- CH3COOH adsorbed on clean TiN(100), molecularly adsorbed at 0.86 per nm²: vdW-DF2 shortest adsorbate–surface O–Ti distance 2.25 Å